DFT results

At the r²SCAN level, IrTaGe in P4/nmm shows a density of states within about 0.4 eV of the Fermi energy of 0.294 states/eV per atom and an energy relative to the ordered F-43m structure of 336.8 meV atom⁻¹. According to PBEsol+SOC, AlCr4N3 in P63/mmc has a density of states within about 0.4 eV of the Fermi energy of 0.788 states/eV per atom, a maximum spin magnetic moment on a single atom of 2.373 μ_B and a maximum absolute m_orb over all atomic sites of 0.030 μ_B.